Simulation summary

* O3Pd5S5 in Cm, constrained to the Ni5S5O3 lattice: DFT-LDA density of states N(E) averaged over approximately E_F ± 0.4 eV 0.400 states/eV per atom
* AgInS in R-3m: DFT (r2SCAN) (remark: doubtful: the average over energy may be far from the value at the Fermi level itself, and can even change the other way) density of states N(E) averaged over approximately E_F ± 0.4 eV 0.156 states/eV per atom
* FePTa4 in P4/mcc, -1.2% biaxial strain parallel to (001): SCAN density of states N(E) averaged over approximately E_F ± 0.4 eV 0.741 states/eV per atom
* Cd2GeSiAs4 in P1: DFT (r2SCAN) density of states N(E) averaged over approximately E_F ± 0.4 eV 0.175 states/eV per atom
* VSn3Se8 in P-3m1, -1.5% biaxial strain in the (0001) plane: rev-vdW-DF2 density of states N(E) averaged over approximately E_F ± 0.4 eV 0.335 states/eV per atom, spin polarization ratio near the Fermi energy 57.45 %, maximum local spin moment 1.392 μ_B, elastic strain energy 3.867 meV/atom, average of the two in-plane principal stresses (tension taken as positive) -1.672 GPa
* Ag3BaGa4PdSr in I212121, uniaxially strained by +4.5% along [001], zero transverse strain: hybrid DFT (HSE06) density of states N(E) averaged over approximately E_F ± 0.4 eV 0.452 states/eV per atom, elastic strain energy 8.545 meV/atom, uniaxial stress σ (positive in tension) 2.452 GPa
* HfMo2O8Ta in C2/m: DFT (PBEsol) density of states N(E) averaged over approximately E_F ± 0.4 eV 0.364 states/eV per atom, spin polarization ratio near the Fermi energy 73.47 %, maximum local spin moment 2.010 μ_B
* Al4CoCu3Ta4 in Amm2, pressure: 10 GPa: OFR2 density of states N(E) averaged over approximately E_F ± 0.4 eV 0.696 states/eV per atom
* MoNiTa6W4 in Imm2: DFT (r2SCAN) density of states N(E) averaged over approximately E_F ± 0.4 eV 0.692 states/eV per atom
* C12H12Br2Cl2AuN2 in P-1: optB88-vdW density of states N(E) averaged over approximately E_F ± 0.4 eV 0.091 states/eV per atom
* Hf3Se8Ta in P-3m1: hybrid DFT (HSE06) density of states N(E) averaged over approximately E_F ± 0.4 eV 0.195 states/eV per atom
* B6LaPt12 in R-3m: DFT (r2SCAN) density of states N(E) averaged over approximately E_F ± 0.4 eV 0.328 states/eV per atom
* Co10Ta5V in Immm, +1.5% biaxial strain parallel to (001): hybrid DFT (HSE06) density of states N(E) averaged over approximately E_F ± 0.4 eV 0.344 states/eV per atom, spin polarization ratio near the Fermi energy 28.84 %, maximum local spin moment 1.467 μ_B
* ordered NbMo0.5W0.5Se4 in Pm, ε_biax = +2% in the (001) plane, all other strains zero: rSCAN (remark: doubtful: the cells may differ in a second way, such as a distortion that only some of them made, so their differences needn't come from the stated change) density of states N(E) averaged over approximately E_F ± 0.4 eV 0.404 states/eV per atom
* Ti3ReSe8 in P-3m1: DFT-LDA density of states N(E) averaged over approximately E_F ± 0.4 eV 0.625 states/eV per atom, spin polarization ratio near the Fermi energy 7.63 %, maximum local spin moment 0.443 μ_B
* C3S2Ti6 in C2/m, ε_biax = +2% in the (100) plane, all other strains zero: DFT-LDA density of states N(E) averaged over approximately E_F ± 0.4 eV 0.554 states/eV per atom